DFT results

When MnHgSeTe (space group P3m1) is calculated with TASK (remark: not the ground state), the net magnetic moment is 1.25 μB per atom.
We ran HSE06 hybrid DFT on FeAuF6 (space group R-3, No. 148) and found that its net magnetic moment is 0.38 μB per atom.
We ran SCAN on FeZn (space group Pm-3m) and found that its net magnetic moment is 1.38 μB per atom.
We ran HSE06 hybrid DFT on RhPtNi2Cu4 (space group Fmm2, No. 42) and found that its net magnetic moment is 0.36 μB per atom.
When V3Mn6ZnCd2 (space group Cmmm) is calculated with DFT (PBEsol) (remark: doubtful), the net magnetic moment is 0.75 μB per atom.
We ran DFT-LDA on Rb2MoH4Br2 (space group I4/mmm, No. 139) and found that its net magnetic moment is 0.22 μB per atom.
We ran DFT (PBEsol) on BaMn2Sn2 (space group I4/mmm, No. 139) (under +1.5% shear between [100] and [001]) and found that its net magnetic moment is 0.00 μB per atom.
We ran optPBE-vdW on FePt2Ni (space group P4/mmm, No. 123) and found that its net magnetic moment is 1.15 μB per atom.
When Mn4Fe2GeSi (space group P-4m2, No. 115) (at 16 GPa) is calculated with DFT (PBEsol), the net magnetic moment is 0.51 μB per atom.
When Na3EuBi2S6 (space group C2/m, No. 12) is calculated with HSE06 hybrid DFT, the net magnetic moment is 0.50 μB per atom.
When paramontroseite VO2 (space group Pnma, No. 62) (under +5.4% shear between [001] and [100]) is calculated with HISS, the net magnetic moment is 0.33 μB per atom.
We ran HSEsol on SrRuTeO6 (space group P312, No. 149) (-2.4% strain applied along the [0001] axis) and found that its net magnetic moment is 0.22 μB per atom.
We ran r2SCAN+rVV10 on RbCrSe2 (space group R3m) and found that its net magnetic moment is 0.75 μB per atom.
We ran HSE12s on Hf4VRu (space group P4/mmm) (remark: not the ground state) and found that its net magnetic moment is 0.66 μB per atom.
We ran vdW-DF-cx on Ni3Au3Pd2 (space group C222, No. 21) and found that its net magnetic moment is 0.24 μB per atom.
When La2CrMoO8 (space group C2, No. 5) (+1% strain applied along the [001] axis) is calculated with AM05, the net magnetic moment is 0.17 μB per atom.